DFT results

NaBiTeS (space group F-43m) | r2SCAN+rVV10 | formation energy from the elements: -0.7 eV atom⁻¹
Al3C3Dy (space group P63/mmc) | r2SCAN meta-GGA | formation energy from the elements: -0.4 eV atom⁻¹
Ni5AlSiTe2 (space group I4mm) | r2SCAN meta-GGA | formation energy from the elements: -0.3 eV atom⁻¹
LuNi5 (space group P6/mmm) | r2SCAN meta-GGA | formation energy from the elements: -0.3 eV atom⁻¹
SbP6 (space group C2/m) | r2SCAN+rVV10 | formation energy from the elements: 0.0 eV atom⁻¹
CaLiO4P (space group I-4) | r2SCAN meta-GGA | formation energy from the elements: -2.9 eV atom⁻¹
D023 TiAl3 (space group I4/mmm) | r2SCAN meta-GGA | formation energy from the elements: -0.4 eV atom⁻¹; vs experiment: TiAl3 (DO22, I4/mmm): formation enthalpy = -146.4 kJ/mol (298 K)
Cu6S2Se (space group P41212) | r2SCAN meta-GGA | formation energy from the elements: -0.2 eV atom⁻¹
Al19Cu6Se32 (space group P-4) | r2SCAN meta-GGA | formation energy from the elements: -0.9 eV atom⁻¹
GaO12Ti3Tl9 (space group P1) | r2SCAN meta-GGA | formation energy from the elements: -1.8 eV atom⁻¹
Li3SbSe4 (space group Pna21) | r2SCAN+rVV10 | formation energy from the elements: -0.9 eV atom⁻¹
Cu12OTi2 (space group P-3) | r2SCAN meta-GGA | formation energy from the elements: -0.3 eV atom⁻¹
AgAsO4Sr (space group Cmcm) | r2SCANh | formation energy from the elements: -1.8 eV atom⁻¹
Sc2SeTe2 (space group Imm2) | r2SCAN+rVV10 | formation energy from the elements: -1.6 eV atom⁻¹
BaPb26Se27 (space group Fm-3m) | HSEsol | formation energy from the elements: -0.7 eV atom⁻¹
In2Zr8N9 (space group R-3m) | r2SCAN meta-GGA | formation energy from the elements: -1.7 eV atom⁻¹